When triclinic Fe$_{4}$Sb$_{4}$Se$_{3}$S (P1) is calculated with DFT-PBEsol, the enthalpy of mixing ΔH$_{mix}$ from the P21/c end members FeSbSe and FeSbS is 7.677 meV/atom. When triclinic Fe$_{2}$Sb$_{2}$SeS (P-1) is calculated with hybrid DFT (HSE06), the enthalpy of mixing ΔH$_{mix}$ from the P21/c end members FeSbSe and FeSbS is 10.64 meV/atom.